Simulation summary

According to GW (G0W0@PBE), SnPbS₂ (Pmn2₁) (2/2 superlattice) has a calculated band gap of 1.26 eV. As measured, SnPbS2 (Pnma) has an optical gap of 1.05 eV. At the PBE+D3(BJ) level, MoTaSe₄ (P-6m2) shows a calculated band gap of 0.00 eV. At the HSE06@PBE level, Na₄SiGeO₆ (Cm) (2/2 superlattice) shows a calculated band gap of 5.35 eV. According to PBE0, B3 AlSb has a calculated band gap of 2.39 eV. Experiment gives it a band gap of 1.65 eV (indirect).